First-principles data

When gaseous SnH(NMe3) (name: hydrido(trimethylamine)tin) is calculated with ωB97M-V//ωB97X-D3(BJ) (remark: not checked against measurements), the AEA to a weakly bound anionic complex of fragments is 0.42 eV.